{"formula": "SiSe (silicon monoselenide)", "sg": "Pnma, no. 62", "xc": "rev-vdW-DF2", "magnetic moment [μB per atom]": 0.00}